Computed values

## HfGeSnSiO8 (I-4m2)
LDA results
remark: doubtful: it includes the strain energy of another functional's geometry
HfGeSi2O8–HfGeSn2O8 mixing energy (I-4m2 endmembers as reference): -42.43 meV per atom